{"compound": "α-AlF3(01-12) plus one AlF3 unit", "system": "added Al atom (originally bonded to 5 F) carrying 2 Me2amd (the surface has 2 F fewer; Me2amd = N,N'-dimethylacetamidinate), surface unit cell of 1.92 nm²", "method": "r2SCAN+rVV10", "remark": "a state may be metastable", "Bader charge q of the aluminum atom [e]": 2.58, "Q_Bader(ligands, total) [e]": -1.54, "outward relaxation of the Al atom [Å]": 0.69, "shortest bond length between the Al atom and the surface [Å]": 1.77, "number of remaining Al–surface bonds": 2}
{"compound": "fluorinated α-Al2O3(0001), with 15.3 F per nm²", "system": "top Al atom (originally bonded to 3 O and 3 F) carrying 1 acnac (the surface has 1 F fewer; acnac = 4-iminopent-2-en-2-olate), 1.37 nm² cell", "method": "r2SCAN+rVV10", "Bader charge q of the aluminum atom [e]": 2.60, "Q_Bader(ligands, total) [e]": -0.77, "outward relaxation of the Al atom [Å]": 1.81, "shortest bond length between the Al atom and the surface [Å]": 1.69, "number of remaining Al–surface bonds": 2}